Computed values

ZrC (zirconium(IV) carbide) (Fm-3m), W diffusion via vacancies, substitutional on the Zr site, paired with V_Zr; r²SCAN (remark: not checked against measurements; a lower path may be missing; activation energies built on it missed their lab check); migration barrier (in all three dimensions) 6.00 eV; top of the highest hop in which the guest moves (above the lowest guest-vacancy pair) 6.00 eV
Mo3Si (trimolybdenum silicide) (Pm-3n), Nb diffusion via vacancies, substitutional on the Mo site, paired with V_Mo; r²SCAN (remark: not checked against measurements; activation energies built on it missed their lab check); migration barrier (along [100]) 3.42 eV; upper bound on the migration barrier (in all three dimensions) 3.53 eV; top of the highest hop in which the guest moves (above the lowest guest-vacancy pair) 0.79 eV
TiSi (titanium monosilicide) (Pnma), Cd_i diffusion, setting with b shortest and a longest; PBEsol on r2SCAN geometries (remark: not checked against measurements); migration barrier (in all three dimensions) 2.31 eV; solution energy at the highest saddle (against bulk Cd) 7.90 eV; energy of the true interstitial above the lowest form, where it takes a host atom's site 0.98 eV; migration barrier as a true interstitial, never resting on a host atom's site 1.37 eV
diffusion of the pair of substitutional Al and a vacancy on Si sites in bulk MnP-type NiSi; PBEsol (remark: not checked against measurements); migration barrier 1.53 eV